Simulation summary

- Nb4S3Te5 (space group Cm): PET-MAD-S 1.6 (machine-learned potential) (remark: doubtful: it includes the strain energy of another functional's geometry) enthalpy of formation -0.77 eV/atom
- InPt2Y2 (space group Immm): PBEsol DOS within ~0.2 eV of E_F 0.582 states/eV per atom, modulus of rigidity (Hill average) 38.67 GPa, E_Hill 104.4 GPa, polycrystalline Poisson's ratio ν (Hill average) 0.350, isotropic aggregate V_P 3.973 km s⁻¹, polycrystalline transverse sound velocity 1.910 km s⁻¹